rev-vdW-DF2 run on amorphous SiO₂ with 4.1 OH/nm², band of the O-H stretch of hydrogen-bonded OH bonded to Si (one mode per cell) at the reacting site before the step O-H* + O-HfBr3* → (O)2HfBr2* + HBr (earlier: HfBr4 binds at O-H and loses Br as HBr), cell covering 1.5 square nanometres (remark: such values missed their lab check in r2SCAN+rVV10; one small patch, and a learned potential made the glass) finished: ω_harm = 3363 cm^-1